First-principles data

formula, system, theory, remark, result
porous organosilicate glass (SiCOH) with two methyl groups to three Si (modelled as Si27C18O45H54), "one NO molecule, at one cell's bottleneck, centred 2.66 Å from the nearest atom of the undisturbed glass, closest contact N to H 2.71 Å, at the transition state", r2SCAN+rVV10, "the glass is a bond-switching model; the search can miss sites where the gas takes an electron or reacts; the top is approximate, as no saddle converged", largest harmonic wavenumber of the guest species with the host immobilized 1990 cm-1; harmonic wavenumber ν̃ of the 2nd highest guest mode in a rigid glass matrix 80 cm-1; harmonic vibrational frequency of the guest's 3rd highest mode with the glass atoms frozen 70 cm-1; 4th highest harmonic frequency of the guest (host atoms fixed) 50 cm-1
non-crystalline Al2SiO5, "one Ne atom, most stable site in a single supercell, center 2.59 Å from the nearest unperturbed host atom, shortest guest–host distance d(Ne–O) = 2.64 Å, static", r2SCAN+rVV10, a learned potential made the glass, largest harmonic wavenumber of the guest species with the host immobilized 150 cm-1; harmonic wavenumber ν̃ of the 2nd highest guest mode in a rigid glass matrix 130 cm-1; harmonic vibrational frequency of the guest's 3rd highest mode with the glass atoms frozen 80 cm-1
amorphous Y2O3, "one N2 molecule, at one cell's lowest site, centred 1.41 Å from the nearest atom of the undisturbed glass, closest contact N to O 2.51 Å, at rest", r2SCAN+rVV10, a learned potential made the glass; bonds of the glass change; counted from a lower form of the glass, largest harmonic wavenumber of the guest species with the host immobilized 2360 cm-1; harmonic wavenumber ν̃ of the 2nd highest guest mode in a rigid glass matrix 300 cm-1; harmonic vibrational frequency of the guest's 3rd highest mode with the glass atoms frozen 280 cm-1; 4th highest harmonic frequency of the guest (host atoms fixed) 210 cm-1; 5th highest harmonic frequency of the guest (host atoms fixed) 170 cm-1; 6th highest harmonic frequency of the guest (host atoms fixed) 120 cm-1
non-crystalline Ga2O3, "one Ne atom, most stable site in a single supercell, center 2.28 Å from the nearest unperturbed host atom, shortest guest–host distance d(Ne–O) = 2.46 Å, static", r2SCAN+rVV10, a learned potential made the glass; bonds of the glass change, largest harmonic wavenumber of the guest species with the host immobilized 240 cm-1; harmonic wavenumber ν̃ of the 2nd highest guest mode in a rigid glass matrix 190 cm-1; harmonic vibrational frequency of the guest's 3rd highest mode with the glass atoms frozen 100 cm-1
non-crystalline As2Se3, "one NH3 molecule, most stable site in a single supercell, center 2.76 Å from the nearest unperturbed host atom, shortest guest–host distance d(N–As) = 2.42 Å, static", r2SCAN+rVV10, a learned potential made the glass, 7th highest harmonic frequency of the guest (host atoms fixed) 530 cm-1; 8th highest harmonic frequency of the guest (host atoms fixed) 490 cm-1; 9th highest harmonic frequency of the guest (host atoms fixed) 230 cm-1; 10th highest harmonic frequency of the guest (host atoms fixed) 150 cm-1; 11th highest harmonic frequency of the guest (host atoms fixed) 140 cm-1; 12th highest harmonic frequency of the guest (host atoms fixed) 90 cm-1